Calculated properties

Ti4Pt4GeSi3 (I-42m), neutral Cu interstitial, 24-atom cell, from the pure elements | HSE06 | formation energy 1.72 eV
iridium nickel silicide IrNi3Si2 (Pmc21), neutral missing Si atom (next to 4 Ir and 5 Ni), 24-atom supercell, referenced to the pure elements | PBEsol | formation energy 3.27 eV
intermetallic NiCuAl3 (R3m), neutral Cu-on-Ni antisite defect, 35-atom supercell, referenced to the pure elements | PBEsol | formation energy 0.62 eV
intermetallic Sr2Rh3CuGa4 (P-4m2), neutral H interstitial, 30-atom supercell, referenced to the pure elements | PBEsol | formation energy -0.03 eV
barium rhodium germanide BaRh6Ge4 (P-6m2), neutral missing Ge atom (9-fold site), 33-atom supercell, referenced to the pure elements | HSE06 (remark: doubtful: it includes the strain energy of another functional's geometry) | formation energy 5.27 eV
Sr2Pd4As3Sb (P-4m2), neutral missing Sr atom, 30-atom supercell, referenced to the pure elements | PET-MAD-S 1.6 (machine-learned potential) | formation energy 3.84 eV
magnesium ruthenium arsenide MgRuAs (Pnma), neutral As self-interstitial, 24-atom supercell, referenced to the pure elements | MACE-MPA-0 (machine-learned potential) | formation energy 2.29 eV
Cd6S5Se (C222), neutral missing Cd atom (next to 4 S), 24-atom supercell, referenced to the pure elements | HSE06 (remark: doubtful: it includes the strain energy of another functional's geometry) | formation energy 4.94 eV